DFT results

Compound	Space group	Method	IP [eV]
rhombohedral S$_{3}$ScSi (0001) surface	R-3	r2SCAN+rVV10	6.5